{"formula": "CoNiB2", "sg": "Amm2", "xc": "PBEsol", "lattice constant a [Å]": 2.977, "b-axis length [Å]": 2.869, "unit-cell edge length c [Å]": 7.217, "density [g/cm3]": 7.501, "⟨dNN⟩ [Å]": 1.933, "shortest interatomic distance [Å]": 1.807}
{"formula": "monoclinic BiSbSeSTe", "sg": "#8", "xc": "PBE+D3(BJ)", "lattice constant a [Å]": 7.135, "b-axis length [Å]": 4.119, "unit-cell edge length c [Å]": 9.805, "density [g/cm3]": 6.763, "⟨dNN⟩ [Å]": 2.848, "Se–neighbour distance averaged over the 3 closest atoms [Å]": 2.857}
{"formula": "orthorhombic WMoN₂", "sg": "#64", "xc": "PBE", "lattice constant a [Å]": 5.751, "b-axis length [Å]": 9.971, "unit-cell edge length c [Å]": 5.714}
{"formula": "HfTiO4", "sg": "Pmmm", "xc": "r2SCAN", "lattice constant a [Å]": 3.098, "b-axis length [Å]": 6.649, "unit-cell edge length c [Å]": 6.685, "density [g/cm3]": 7.002, "⟨dNN⟩ [Å]": 2.001, "Ti–neighbour distance averaged over the 6 closest atoms [Å]": 2.003, "expt.": "HfTiO4 (Pbcn): density = 7.21 g/cm³"}
{"formula": "tetragonal YSe", "sg": "#139", "case": "with -2% equibiaxial strain applied parallel to (001)", "xc": "PBEsol", "lattice constant a [Å]": 3.939, "unit-cell edge length c [Å]": 5.708}
{"formula": "Al2SbAs", "sg": "P-4m2", "case": "S substituting for As, 1 in 8", "xc": "PBEsol", "lattice constant a [Å]": 4.202, "unit-cell edge length c [Å]": 5.851, "mean dopant-site bond length (CN = 4) [Å]": 2.481, "relative variation of the volume per atom [%]": -0.697}
{"formula": "tetragonal AgCuIn₄", "sg": "#97", "case": "substitutional Cd impurity at the Ag site, site fraction 1/4", "xc": "PBEsol", "lattice constant a [Å]": 6.791, "unit-cell edge length c [Å]": 5.403, "mean dopant-site bond length (CN = 10) [Å]": 2.900, "relative variation of the volume per atom [%]": 1.429}
{"formula": "Ti2TaWN4", "sg": "P3m1", "case": "B substituting for N (next to 3 Ti and 3 W), 1 in 16", "xc": "PBEsol", "lattice constant a [Å]": 2.887, "unit-cell edge length c [Å]": 11.12, "mean dopant-site bond length (CN = 6) [Å]": 2.190, "relative variation of the volume per atom [%]": 1.016}
{"formula": "InGaPAs", "sg": "C222", "case": "under -2.4% of biaxial strain in the (110) plane (on the ordered crystal's own axes)", "xc": "PBE", "lattice constant a [Å]": 5.696, "b-axis length [Å]": 5.966, "unit-cell edge length c [Å]": 11.46}
{"formula": "orthorhombic SnSiO₄", "sg": "#65", "xc": "PBEsol", "lattice constant a [Å]": 6.278, "b-axis length [Å]": 6.437, "unit-cell edge length c [Å]": 2.957}
{"formula": "tetragonal Sr₂RuNbO₆", "sg": "#87", "xc": "PBE", "lattice constant a [Å]": 5.645, "unit-cell edge length c [Å]": 8.046}
{"formula": "ZnSiN2", "sg": "R3m", "case": "under -1.2% of biaxial strain in the (0001) plane (on the ordered crystal's own axes)", "xc": "PBEsol", "lattice constant a [Å]": 3.022, "unit-cell edge length c [Å]": 15.59}
{"formula": "Al5P2As3", "sg": "Cm", "xc": "PBEsol", "lattice constant a [Å]": 13.13, "b-axis length [Å]": 3.961, "unit-cell edge length c [Å]": 9.697, "density [g/cm3]": 3.191, "⟨dNN⟩ [Å]": 2.399, "interaxial angle β in the conventional cell [°]": 119.5}
{"formula": "TaNbAsP", "sg": "Imm2", "case": "Si substituting for As, 1 in 9", "xc": "PBE", "lattice constant a [Å]": 3.374, "b-axis length [Å]": 3.434, "unit-cell edge length c [Å]": 11.55, "mean dopant-site bond length (CN = 6) [Å]": 2.600, "relative variation of the volume per atom [%]": -0.238}
{"formula": "cubic Na₃AsSe₃", "sg": "#198", "case": "substitutional I impurity at the Se site, site fraction 1/12", "xc": "PBEsol", "lattice constant a [Å]": 8.887, "avg. dopant–NN distance [Å]": 3.026, "relative variation of the volume per atom [%]": 2.491}
{"formula": "rhombohedral Cd₂PCl", "sg": "#160", "xc": "r2SCAN", "lattice constant a [Å]": 4.320, "unit-cell edge length c [Å]": 20.80, "density [g/cm3]": 4.317, "⟨dNN⟩ [Å]": 2.537, "shortest interatomic distance [Å]": 2.442}
{"formula": "monoclinic ScTaO₄", "sg": "#7", "xc": "PBEsol", "lattice constant a [Å]": 5.011, "b-axis length [Å]": 5.074, "unit-cell edge length c [Å]": 5.141}
{"formula": "monoclinic TiPtSi₂", "sg": "#6", "case": "substitutional Au impurity at the Pt site (site 2 of 4), site fraction 1/8", "xc": "PBEsol", "lattice constant a [Å]": 5.593, "b-axis length [Å]": 3.396, "unit-cell edge length c [Å]": 12.86, "mean dopant-site bond length (CN = 10) [Å]": 2.727, "relative variation of the volume per atom [%]": 0.665}
{"formula": "TiSiC2", "sg": "P3m1", "xc": "r2SCAN", "lattice constant a [Å]": 3.201, "unit-cell edge length c [Å]": 10.56}
{"formula": "cadmoselite (CdSe)", "xc": "r2SCAN", "lattice constant a [Å]": 4.343, "unit-cell edge length c [Å]": 7.084, "density [g/cm3]": 5.493, "⟨dNN⟩ [Å]": 2.657, "shortest interatomic distance [Å]": 2.657, "expt.": "a = 4.3, c = 7.02 Å (hexagonal, single crystal), density = 5.66 g/cm³"}
{"formula": "trigonal SnPtS₂Se₂", "sg": "#156", "case": "substitutional Ga impurity at the Sn site, site fraction 1/4", "xc": "r²SCAN+D3(BJ)", "lattice constant a [Å]": 3.678, "unit-cell edge length c [Å]": 10.93, "mean dopant-site bond length (CN = 6) [Å]": 2.542, "relative variation of the volume per atom [%]": -5.042}
{"formula": "Cu", "case": "Au on a lattice site, site fraction 1/27", "xc": "PBEsol", "lattice constant a [Å]": 3.591, "mean dopant-site bond length (CN = 12) [Å]": 2.585, "relative variation of the volume per atom [%]": 2.132}
{"formula": "monoclinic MoNiSi₄", "sg": "#12", "xc": "PBEsol", "lattice constant a [Å]": 6.393, "b-axis length [Å]": 3.694, "unit-cell edge length c [Å]": 7.529, "density [g/cm3]": 5.198, "⟨dNN⟩ [Å]": 2.335, "Mo–neighbour distance averaged over the 8 closest atoms [Å]": 2.555}
{"formula": "tetragonal LiInO₂", "xc": "r2SCAN", "lattice constant a [Å]": 4.335, "unit-cell edge length c [Å]": 9.275, "expt.": "a = 4.316, c = 9.347 Å (tetragonal, α-LiFeO2 type, X-ray diffraction)"}